First-principles data

- boron nitride [F4̄3m], H-H pair (Hᵢ–Hᵢ), charge 0: r²SCAN (remark: such values missed their lab check, which had only other elements) initial-state chemical shift of the boron 1s binding energy for one atom 0.2 Å from the centre of the defect, referenced to the perfect lattice -1.17 eV, B 1s binding-energy shift from the defect-free crystal in the initial-state approximation (average of 3 atoms 2.3 Å from the defect center) 0.36 eV, B 1s binding-energy shift from the defect-free crystal in the initial-state approximation (average of 3 atoms 3.0 Å from the defect center) 0.05 eV, B 1s binding-energy shift from the defect-free crystal in the initial-state approximation (average of 3 atoms 4.0 Å from the defect center) -0.12 eV